SevenNet-l3i5 (machine-learned potential) gives B6ScTi2 (space group P6/mmm, no. 191) (lattice fixed to that of ScV2B6) an elastic modulus C44 of 220.9 GPa, a ν_VRH of 0.207, a polycrystalline longitudinal sound velocity of 11.02 km s⁻¹, a transverse sound velocity v_t of the polycrystalline aggregate of 6.692 km s⁻¹ and a Debye temperature from elastic wave velocities of 1081 K.

revTPSS predicts that BaO6PbZr2 (space group Amm2, no. 38) (lattice fixed to that of BaPbTi2O6) has a CBM effective mass of 0.72 m_0.